Calculated properties

[RPBE//rev-vdW-DF2] Ru(0001) surface reaction step RuOF4(s) + AlH3(s) → AlH3F(s) + RuOF3(s), with (s) denoting an adsorbed surface species (remark: this method puts whole depositions too far uphill): energy of reaction with all species adsorbed separately = -2.56 eV
[optB88-vdW//rev-vdW-DF2] Si(CH3)3(a) → Si(CH3)2(a) + CH3(a) on the molybdenum (110) surface (remark: not checked against measurements): energy of reaction with all species adsorbed separately = -0.31 eV